Computed values

Crystal; Symmetry; System; Theory; Remark; Result
Mn3Cu3CdAl5; P4mm, no. 99; -; GGA-PBEsol; -; net spin moment 0.6 μB/atom
calomel (mercury(I) chloride); -; -; rev-vdW-DF2; -; calculated direct gap Eg,dir 2.968 eV
BaBiS2F; P4/nmm, no. 129; -; PBE0@PBE; doubtful: the k-points may have missed a band edge, or a crossing of bands; calculated band-gap energy 1.9 eV
ordered Cd0.5Zn0.5Te; P-4m2, no. 115; -; HSE06@PBE; -; calculated band-gap energy 1.7 eV
ordered Cd0.5Hg0.5Br2; P-4m2, no. 115; -; GW (G₀W₀@PBE); -; calculated direct gap Eg,dir 3.074 eV
VPtS4; P2/m, no. 10; -; rev-vdW-DF2; -; "N(E) within ~0.2 eV of EF 0.415 states/eV per atom; spin polarisation of the electronic states near the Fermi level 80.24 %; maximum site-projected spin moment 1.102 Bohr magnetons"
CsBaI3; Pm-3m, no. 221; -; GGA-PBEsol; -; "Hill shear modulus 4.67 GPa; Hill-averaged Young's modulus 12.50 GPa; elastic stiffness constant C11 33.21 GPa; elastic stiffness constant C12 2.71 GPa; elastic stiffness constant C44 1.50 GPa"
Sn2GeSiO8; Pmmm, no. 47; (100) in-plane biaxial strain of +2%, no out-of-plane cell relaxation; r²SCAN; -; effective mass of electrons 0.23 m_e
TaVO5; P2/m, no. 10; +1% biaxial strain parallel to (001); GLLB-SC; doubtful; effective mass of electrons 1.86 m_e
hexagonal Pd2Ge; -; +1.5% biaxial strain parallel to (10-10); PET-OMat-S (machine-learned potential); -; V/N 16 Å3/atom
InSc3O6; Cm, no. 8; -; DFT-LDA; -; directionally averaged hole effective mass (harmonic mean) 2.671 m_e
AuVO2; R-3m, no. 166; spin-unpolarized; PBE+D3(BJ); -; V/N 13 Å3/atom